DFT results

CaAgAsS4 (I-4)
functional: MVS
average electron effective mass: 1.83 m₀

LaH2Br (R-3m), using the LaH2I cell parameters
functional: HSE06+D3(BJ)
average electron effective mass: 2.02 m₀

TiS2Br2 (C2/m)
functional: rev-vdW-DF2
remark: doubtful
average electron effective mass: 1.87 m₀

Zn2WMoN4 (P-6m2)
functional: AM05
remark: doubtful: the gap is so narrow that the bands may be inverted
average electron effective mass: 0.48 m₀

SBN50 (P2/m), +2.4% equibiaxial strain in (100)
functional: BEEF-vdW
remark: doubtful: the result may have an error that comes from the set-up or the analysis
average electron effective mass: 0.90 m₀

Ti2P2O9 (P21/c)
functional: DFT-HSE06
remark: doubtful
average electron effective mass: 5.28 m₀

SrZn2O3 (Immm)
functional: DFT-PBEsol
average electron effective mass: 0.26 m₀

C4H12Si (Pnma)
functional: rVV10
average electron effective mass: 0.58 m₀

GaTaO4 (C2/m)
functional: SCAN
remark: doubtful
average electron effective mass: 1.51 m₀

Mg2Cd5STe6 (Cm), uniaxially strained by +1% along [010]
functional: DFT-PBEsol
average electron effective mass: 0.10 m₀

Ag3GeF7 (R3m), using the Ag3TiF7 cell parameters
functional: DFT-r2SCAN
average electron effective mass: 0.47 m₀

Cu2ZnCl4 (I-42m)
functional: GFN1-xTB (tight binding)
average electron effective mass: 0.71 m₀

ordered AlP0.625Sb0.375 (Amm2)
functional: DFT-r2SCAN
remark: doubtful
average electron effective mass: 0.35 m₀

In4BP3As2 (Imm2)
functional: DFT-r2SCAN
average electron effective mass: 0.27 m₀

ordered SnSe0.5Te0.5 (Pmn21), ε = +2.4% along [100], all other strain components zero
functional: DFT (LDA)
remark: doubtful
average electron effective mass: 0.25 m₀

iridium pernitride (P21/c), uniaxially strained by -0.5% along [010]
functional: DFT-r2SCAN
average electron effective mass: 1.49 m₀

Rb2Se5 (C2/m)
functional: DFT-PBEsol
average electron effective mass: 0.37 m₀

PZO (Amm2)
functional: PBEsol+U
average electron effective mass: 0.35 m₀

thiourea (CH4N2S) (Pnma), +1.2% uniaxial strain along [001]
functional: HSE06+D3
average electron effective mass: 1.32 m₀

AsSeBr (P3m1)
functional: r²SCAN+rVV10
average electron effective mass: 0.43 m₀

Cs5AuAs2 (R-3m)
functional: DFT-HSE06
average electron effective mass: 0.23 m₀

Ag2MgI4 (Cmmm)
functional: optB88-vdW
average electron effective mass: 0.26 m₀

K2Au2SnTe4 (C222)
functional: DFT-r2SCAN
remark: doubtful: the gap is so narrow that the bands may be inverted
average electron effective mass: 0.20 m₀

Ir2BiAsS2 (P21)
functional: DFT-PBEsol
remark: doubtful
average electron effective mass: 0.56 m₀

Sr5TaSb3O15 (P3m1)
functional: DFT-PBEsol
average electron effective mass: 0.40 m₀

Ca3ZnTaNbO9 (P3m1)
functional: DFT-r2SCAN
average electron effective mass: 1.85 m₀

C10H4N2S2 (P21/c)
functional: rVV10
average electron effective mass: 2.39 m₀

silver metasilicate (P212121), -0.75% equibiaxial strain in (001)
functional: DFT-r2SCAN
average electron effective mass: 0.50 m₀

AlN (F-43m), at 12 GPa
functional: DFT (LDA)
average electron effective mass: 0.36 m₀

magnesium metagermanate (P21/m), uniaxially strained by -1.5% along [010]
functional: r²SCAN+D3(BJ)
average electron effective mass: 0.39 m₀

SnH3Br (Cmc21)
functional: DFT (LDA)
average electron effective mass: 0.34 m₀

SrPdO3 (P63/mmc)
functional: r²SCAN+rVV10
average electron effective mass: 0.95 m₀